crystal, case, theory, highest Hirshfeld spin population on one cyclopentadienyl ligand, Hirshfeld spin population on each methyl ligand
gaseous MoCp2Me2⁻, "doublet, anion of: bis(cyclopentadienyl)dimethylmolybdenum", ωB97X-D3(BJ), 0.21, 0.02